First-principles data

compound & space group & system & functional & hole mass (harmonic mean over directions) [m_e] \\
\hline
Cs2SnCdI6 & P4/m, tetragonal & +0.75% biaxial strain in the (100) plane & GGA-PBEsol & 0.320 \\